DFT results

Task: estimate the r2SCAN result for one O atom captured by the Ru monovacancy in cubic RuAl in Pm-3m (O coordinated by 2 Al and 3 Ru, vacancy formation energy included, O referenced to O2 gas and removed Ru to elemental Ru) (remark: not checked against measurements).
Answer: E_sol (no ZPE) -0.15 eV and E_sol (with ZPE) -0.11 eV

Task: estimate the RPBE on rescaled r2SCAN geometries result for O trapped at a vacancy of W in WC in P-6m2 (O next to 5 W and 1 C, host C displaced off the lattice sites, including the vacancy's formation, O taken from O2 gas, removed W referred to the pure element) (remark: not checked against measurements).
Answer: E_sol (no ZPE) 4.49 eV and ΔE_sol (with r2SCAN ZPE correction) 4.52 eV

Q: What does DD-PBE0 on r2SCAN geometries give for borosilicate glass (4 B : 15 Si) with a single Li interstitial (total charge +1, E_F halfway between the band edges, sample mean over cells with the metal at each cell's lowest-energy site) (remark: not checked against measurements; the glass is a bond-switching model)?
A: The insertion energy relative to an isolated Li atom is -3.90 eV.

Q: What does HSE06 on r2SCAN geometries give for an added Cs atom in a-SiO2 (total charge +1, E_F halfway between the band edges, sample mean over cells with the metal at each cell's lowest-energy site) (remark: not checked against measurements; a learned potential made the glass)?
A: The insertion energy relative to an isolated Cs atom is -3.35 eV.

Q: What does r2SCAN+rVV10 give for one CO molecule in a-SiO2 (1 OH per 6 Si, Si36O75H6 supercell) (most stable location in one simulation box, center-to-nearest-atom distance in undisturbed glass: 3.06 Å, shortest contact: C···H 2.16 Å) (remark: not checked against measurements; the glass is a bond-switching model)?
A: The energy of solution from the gas phase (negative if energetically favourable) is -0.34 eV and the ZPE term in the dissolution energy is 0.04 eV.

Task: estimate the PBE0-D3(BJ) on r2SCAN+rVV10 geometries result for one HCl molecule in densified amorphous SiO2 network (most stable location in one simulation box, center-to-nearest-atom distance in undisturbed glass: 3.01 Å, shortest contact: H···O 2.04 Å) (remark: not checked against measurements; the glass is a bond-switching model; for the intact gas, which may also react with the glass).
Answer: energy of solution from the gas phase (negative if energetically favourable) -0.24 eV

Task: estimate the r2SCAN on r2SCAN+rVV10 geometries result for one Xe atom in fluorosilicate glass (SiOF) with 7% F (modelled as Si36F8O68) (at one cell's lowest site, centred 3.3 Å from the nearest atom of the undisturbed glass, closest contact Xe to F 3.36 Å) (remark: not checked against measurements; the glass is a bond-switching model).
Answer: energy of solution from the gas phase (negative if energetically favourable) -0.02 eV

Q: What does rev-vdW-DF2 on r2SCAN+rVV10 geometries give for one H2 molecule in P-doped silica glass (PSG, atomic P/Si = 1/8, Si32P4O74 supercell) (most stable location in one simulation box, center-to-nearest-atom distance in undisturbed glass: 3.02 Å, shortest contact: H···O 2.79 Å) (remark: not checked against measurements; the glass is a bond-switching model)?
A: The energy of solution from the gas phase (negative if energetically favourable) is -0.17 eV.

Q: What does r2SCAN give for an extra Cu atom in amorphous Y2Si2O7 (charge 0, mean over cells' lowest sites) (remark: not checked against measurements; a learned potential made the glass)?
A: The E_sol vs. bulk Cu is 2.82 eV and the insertion energy relative to an isolated Cu atom is -1.07 eV.

Q: What does HSE06 on r2SCAN geometries give for an interstitial Ru solute atom in hydrogen-containing amorphous silicon nitride (SiN:H, 20% H) (for q = 0, averaged over cells with only the lowest-energy site of each counted) (remark: not checked against measurements; the glass is a bond-switching model; the glass settled further in some cells)?
A: The insertion energy relative to an isolated Ru atom is -3.63 eV.

Q: What does PBEsol on r2SCAN geometries give for an interstitial Ga solute atom in hydrogen-containing amorphous silicon nitride (SiN:H, 20% H) (total charge +2, E_F halfway between the band edges, sample mean over cells with the metal at each cell's lowest-energy site) (remark: not checked against measurements; the glass is a bond-switching model; charge or spin leaves the guest in some cells; the guest binds to a flaw of the glass in some cells)?
A: The E_sol vs. bulk Ga is 3.03 eV and the insertion energy relative to an isolated Ga atom is -0.04 eV.

Task: estimate the RPBE on r2SCAN geometries result for a Li dopant on a Zr site (LiZr) in cubic ZrN in Fm-3m (remark: not checked against measurements).
Answer: Li impurity formation energy, referenced to bulk Li and bulk Zr 1.00 eV